Calculated properties

[r2SCAN with half a core hole] non-crystalline In–Ga–Zn oxide with [In]:[Ga]:[Zn] = 1:3:2, O atom (of those within 4 Å) whose 1s level changes most at an O vacancy (charge 0) (remark: such values missed their lab check; a learned potential made the glass; some sites include a lasting rearrangement of the glass): scatter (1σ) of the centroid of the O K-edge absorption (over 32 sites) = 0.22 eV, centroid of the O K-edge absorption (over 528 to 548 eV, with 1 eV broadening, calibrated to ZnO's measured peak, mean over the 10 sites where it's bonded to 2 Ga and 1 Zn) = 539.10 eV, centroid of the O K-edge absorption (over 528 to 548 eV, with 1 eV broadening, calibrated to ZnO's measured peak, mean over the 5 sites where it's bonded to 1 Ga and 3 Zn) = 539.00 eV, centroid of the O K-edge absorption (over 528 to 548 eV, with 1 eV broadening, calibrated to ZnO's measured peak, mean over the 4 sites where it's bonded to 1 In, 2 Ga and 1 Zn) = 538.86 eV, centroid of the O K-edge absorption (over 528 to 548 eV, with 1 eV broadening, calibrated to ZnO's measured peak, mean over the 3 sites where it's bonded to 1 In, 1 Ga and 1 Zn) = 538.93 eV